First-principles data

AlN(0001) with three of every four top Al atoms bonded to NH₂ and the fourth to NH₃, recoil ejection of NH3 from the surface, NH₃ launched as a whole along the outward normal, its N having 1 bond to surface Al and lying 0.61 Å below the outermost atom, 1.00 nm² surface cell, T = 0 K by r²SCAN molecular dynamics (remark: not checked against measurements; may be off, as the trajectory didn't conserve energy well) → outward kinetic energy left to the NH3 once it has escaped (estimated after a recoil of 2.618 eV) 0.01 eV